DFT results

Calculations on a 2-atom W cluster on monolayer h-BN (lowest flat-lying form) with r2SCAN+rVV10 (remark: the flat form isn't level) yield a shortest W-W distance within the cluster of 2.12 Å, a shortest distance to a surface N atom of 2.41 Å, a net Bader charge on the cluster of 0.13 e, a net Hirshfeld spin moment on the cluster of 0.2 μB and an adhesion energy against the free cluster frozen in this shape (positive if bound) of 0.74 eV.

Calculations on NH$_{2}$ adlayer on the Al/Rh-terminated RhAl(110) surface (in-plane cell area 1.01 nm²) with r2SCAN+rVV10//rev-vdW-DF2 (remark: not checked against measurements; the surface itself rearranges; at best metastable in rev-vdW-DF2) yield a mean formation energy per adsorbate (14.8 per nm², against NH3(g) and H2(g)) of 0.18 eV.

With r2SCAN-D4//ωB97X-D3(BJ), we obtain for the formation of WH(NH$_{2}$)(CO)$_{5}$ from W(CO)$_{5}$ and NH$_{3}$ by gas-phase oxidative addition (remark: the same calculation in ωB97M-V missed its lab check on transition metals' reaction enthalpies) a reaction enthalpy at 298 K of 16.7 kJ/mol.

Calculations on the aqueous cleavage of the Ge-Si bond of Ge(SiH3)(OH)2-SiH3 (a cluster model of SiGe) by HF2⁻ (no further explicit waters, etchant at 1 mol/L, associative path) with ωB97M-V/SMD//B3LYP-D4 (remark: this method missed its lab check; with so few waters the separated reactants lie too high, so the etchant seems too reactive) yield a Gibbs energy of the reactant complex relative to the separated reactants (25 °C) of 3.2 kJ/mol, a Gibbs energy of the first transition state relative to the separated reactants (Ge-F forms, 25 °C) of 48.1 kJ/mol, a Gibbs energy of the first intermediate relative to the separated reactants (adduct, 25 °C) of 21.0 kJ/mol, a Gibbs energy of the second transition state relative to the separated reactants (Ge-Si breaks, 25 °C) of 115.9 kJ/mol, a Gibbs energy of the second intermediate relative to the separated reactants (with the bond broken and a new group on the center, 25 °C) of 107.9 kJ/mol and a Gibbs energy of the third transition state relative to the separated reactants (2 H transfers, 25 °C) of 108.4 kJ/mol.

With transition-state theory on rev-vdW-DF2//r2SCAN+rVV10 (no better than guessing on published processes), we obtain for the initial uptake of RuO4 after the inhibitor trimethoxy(propyl)silane (100 Pa; a layer with a one-molecule gap in each cell wherever it stays) on TiN(100) (bare) versus OH-terminated a-SiO$_{2}$ at 4.1 per nm² (gas-phase precursor at a pressure of 10 Pa) (remark: this method missed its lab check on sticking probabilities; first steps on ideal surfaces, not a film's selectivity; one patch of a glass that a learned potential made; the limits are for a further step that takes 1 s or no time; the slab has a lower form; this approach missed its lab check on selectivity; uptake on TiN(100) may be too high) a lower limit of log10 of the uptake rate on TiN(100) over that on SiO2 (150 °C) of 12.2, a lower limit of log10 of the uptake rate on TiN(100) over that on SiO2 (250 °C) of 10.7, a lower limit of log10 of the uptake rate on TiN(100) over that on SiO2 (350 °C) of 9.6, a upper limit of log10 of the uptake rate on TiN(100) over that on SiO2 (150 °C) of 24.7, a upper limit of log10 of the uptake rate on TiN(100) over that on SiO2 (250 °C) of 23.1 and a upper limit of log10 of the uptake rate on TiN(100) over that on SiO2 (350 °C) of 21.9.

Calculations on an isolated He⁰–Cr⁰ atom pair (energetically most favorable electronic state identified) with scalar-relativistic r2SCAN yield a highest occupied orbital energy (1.2 Å apart) of -3.67 eV, a highest occupied orbital energy (1.3 Å apart) of -3.06 eV, a highest occupied orbital energy (1.4 Å apart) of -3.16 eV, a highest occupied orbital energy (1.5 Å apart) of -3.26 eV, a highest occupied orbital energy (1.6 Å apart) of -3.35 eV and a highest occupied orbital energy (1.8 Å apart) of -3.51 eV.

Calculations on a Ga atom (bonded to 4 O; 3.50 Å from the defect) at an O vacancy (charge 0; the missing O was bonded to 3 In and 1 Ga; nearest metals In at 1.5 Å, In at 2.1 Å, Ga at 2.5 Å, In at 2.8 Å and Ga at 3.5 Å) in amorphous InGaZnO4 with r2SCAN (remark: not checked against measurements; a learned potential made the glass; with the core hole its sign may differ) yield an initial-state Ga 1s binding-energy shift (relative to its element's mean in the defect-free film) of 0.42 eV and an initial-state Ga 1s binding-energy shift (relative to the same atom without the defect) of 0.09 eV.

Calculations on the reaction CH3CHOH* → CH3CHO* + H* on Cu(111) with rev-vdW-DF2 (remark: this method missed its lab check) yield an activation barrier from the adsorbed reactant of 0.64 eV.

Calculations on elemental tantalum [Im$\bar{3}$m] ([111] tensile deformation with full transverse and shear relaxation) with r2SCAN (remark: the structure may change to another form before the highest stress; past the first instability in r2SCAN) yield a transverse strain (perpendicular to the load and to [1-10], at 22.5% tensile strain) of -6.2 %, a transverse strain (perpendicular to the load and to [1-10], at 25% tensile strain) of -6.6 %, a transverse strain (perpendicular to the load and to [1-10], at 27.5% tensile strain) of -7.0 %, a transverse strain (perpendicular to the load and to [1-10], at 30% tensile strain) of -7.4 %, a transverse strain (perpendicular to the load and to [1-10], at 32.5% tensile strain) of -7.8 % and a transverse strain (perpendicular to the load and to [1-10], at 35% tensile strain) of -8.3 %.

Calculations on the reaction N-H* + Ta(NtBu)(NEt2)3 → N-Ta(NtBu)(NEt2)2* + HNEt2 (first ligand exchange) on β-Si$_{3}$N$_{4}$(0001) with mixed NH$_{2}$ (6.0 per nm²) and NH (6.0 per nm²) termination (A = 1.50 nm² per surface cell) with ωB97M-V//r2SCAN+rVV10 (remark: not checked against measurements; includes a rearrangement after desorption) yield a desorption energy of the gaseous product of -0.32 eV.

With LAK on r2SCAN geometries, we obtain for an H atom (neighbours Ga at 1.67 Å (which has 4 O), In at 2.08 Å (5 O); nearest O at 2.50 and 2.55 Å) at an O vacancy holding one H (charge -1; as H on metal; the missing O was bonded to 1 In and 3 Ga; nearest metals Ga at 1.5 Å, Ga at 2.1 Å, Ga at 2.1 Å, In at 2.3 Å and In at 3.5 Å) in a-InGaO (In:Ga = 1:5) (remark: such values missed their lab check, which had only other elements; a learned potential made the glass; metals trap two of the electrons, and in HSE06 such forms are almost never as stable as charge +1) a quadrupole coupling C_Q of ²H of 0.077 MHz and a field-gradient asymmetry η of 0.03.

Calculations on Ti_4 on graphene (non-reacted adsorption configuration) with PBEsol (remark: the same calculation in r2SCAN+rVV10 missed its lab check) yield an energy of the heaped or upright form less the flat-lying form of -0.34 eV.

With PBE0-D3(BJ), we obtain for the gas-phase reaction InH2(nPr) → InH3 + propene (remark: not checked against measurements) an activation enthalpy at 298 K (one step) of 130.7 kJ/mol and an activation entropy at 298 K and 1 bar (one step) of -16 J/(mol K).

With transition-state theory on r2SCAN+rVV10, we obtain for the reaction Si-N + H2S → Si-SH + H-N of one molecule with one Si-N bond in Si$_{44}$N$_{62}$H$_{26}$ supercell representing amorphous SiN:H with 20 at% H (single representative site, d(Si–N) = 1.77 Å, attacked Si coordination: 1 H + 3 N, leaving N coordination: 3 Si, ∠Si–N–Si = 106° and 126° to the breaking bond) (remark: not checked against measurements; the glass is a bond-switching model; other bonds change too; the highest of 2 saddles; rough, as the saddle's unstable mode wasn't resolved; a higher saddle may lie on the way; no tunnelling or back reaction) a log10 of the prefactor in s⁻¹ (including the zero-point term, 900 °C) of 13.1.

With r2SCAN ΔSCF on HSE06 geometries, we obtain for an O atom (bonded to 2 Si at 1.61 to 1.62 Å with an angle of 170°; 2.3 Å from the defect's centre; 2.1 Å into the amorphous SiO2 from the interface) at an O vacancy (charge 0; 0.2 Å into the amorphous SiO2 from the interface) in a stack of (001)Si/SiO$_{2}$ structure (model no. 2) (remark: atoms' shifts narrowly missed their lab check; one small model of the interface) a core-level O 1s binding-energy shift (relative to the same atom without the defect) of -0.27 eV.

With r2SCAN+rVV10, we obtain for t-phase HfO$_{2}$ (space group P42/nmc) with 6.25 cation% Y and 6.25 cation% Ta (σ = 0, single SQS configuration, Hf$_{28}$Y$_{2}$Ta$_{2}$O$_{64}$) (remark: the tetragonal cell is distorted, and is tetragonal only on average) an effective coordination number of Y of 7.7, a mean bond length of Y of 2.308 Å, an effective coordination number of Hf of 6.6, a mean bond length of Hf of 2.134 Å, an effective coordination number of Ta of 5.3 and a mean bond length of Ta of 1.972 Å.

Calculations on H interstitial in an electrode/dielectric/electrode stack of (010)-oriented monoclinic ZrO$_{2}$ between TiN(001) (depth in electrode 3.6 Å (from interface 2), sheet density 9.2×10¹³ cm⁻²) with LAK (remark: one site in one model; the oxide holds a little charge at the Fermi level; only its sign was checked against measurements) yield a shift of the electron barrier (positive if the effective work function rises) of 0.03 eV.

Calculations on a carbon-on-silicon antisite defect next to titanium on the silicon site (C$_\text{Si}$–Ti$_\text{Si}$) in 4H-carborundum (polytype 4H, defect charge 0, local symmetry C1) with PBEsol at r2SCAN's lattice (remark: the defect has a further local mode, which wasn't calculated) yield a mean distance from C to 3 C neighbours (for the defect's C) of 1.639 Å.

Calculations on an O atom (neighbours Ga at 1.83 Å (which has 4 O), Ga at 1.95 Å (5 O), In at 2.21 Å (6 O); 3.92 Å from the defect) at an O vacancy (charge 0; the missing O was bonded to 2 In, 1 Ga and 1 Zn; nearest metals Zn at 1.5 Å, In at 1.9 Å, Ga at 2.5 Å, In at 2.6 Å and Zn at 3.1 Å) in amorphous mixed oxide of indium, gallium and zinc in the atomic proportions 2:1:2 with LAK with a full core hole on r2SCAN geometries (remark: such values missed their lab check; a learned potential made the glass) yield a shift of the onset of the O K-edge absorption (relative to the same atom without the defect) of -0.24 eV and a shift of the centroid of the O K-edge absorption (relative to the same atom without the defect) of 0.07 eV.

With PBE0-D3(BJ)//ωB97X-D3(BJ), we obtain for the gas-phase ion-pair formation e⁻ + SnMe3(CF3) → SnMe3⁺ + CF3⁻ + e⁻ (remark: not checked against measurements) a thermochemical threshold energy at 0 K of 7.68 eV.

Calculations on adsorbed SiCl$_{2}$ on Si-terminated TaSi$_{2}$(10$\bar{1}$2) with rev-vdW-DF2 (remark: this method missed its lab check) yield an adsorption energy (negative if bound) of -2.00 eV and a formation energy (against HCl(g), SiH4(g) and H2(g)) of -2.20 eV.

With scalar-relativistic r2SCAN, we obtain for an isolated Mg⁰–Cs⁰ atom pair (spin-polarized (unrestricted), lowest state found) an expectation value of S² (1.1 Å apart) of 1.09, an expectation value of S² (1.2 Å apart) of 0.93, an expectation value of S² (1.3 Å apart) of 0.86, an expectation value of S² (1.4 Å apart) of 0.82, an expectation value of S² (1.5 Å apart) of 0.81 and an expectation value of S² (1.6 Å apart) of 0.80.

With B3LYP-D4/C-PCM, we obtain for the transition state in the aqueous cleavage of the Y-O bond of YCl2(H2O)-OY(OH)2(H2O) (a cluster model of Y2O3) by water (3 further explicit waters, in pure water, hydrolysis; at this point: Y-O breaks) a Y-O distance (bond to the leaving group) of 3.137 Å and a magnitude of the imaginary frequency of 132 cm-1.

Calculations on an isolated Zn⁰–Cs⁰ atom pair (lowest-energy electronic solution found, classical scattering integral over the repulsive part of the pair potential, energy as E$_{CM}$) with scalar-relativistic LDA (remark: not checked against measurements) yield a momentum-transfer cross section (at 100 eV) of 4.63 Å², a momentum-transfer cross section (at 300 eV) of 2.89 Å², a momentum-transfer cross section (at 1000 eV) of 1.63 Å² and a momentum-transfer cross section (at 3000 eV) of 0.857 Å².